Computed values

| compound | space group | experimental value | functional | result |
|---|---|---|---|---|
| CaLuIr4B4 | F222 | - | r²SCAN | density 11.79 g/cm3; decomposition energy ΔE_d (compound minus competing phases) 9 meV per atom; cohesion energy 6.74 eV atom⁻¹; DOS(E_F) 0.34 per eV per atom |
| sodium hydroxide | Pnma | NaOH (Cmcm): density 2.03 g/cm³, cohesive energy 999.75 kJ/mol (298 K) | PBE | density 1.75 g/cm3; cohesion energy 3.47 eV atom⁻¹ |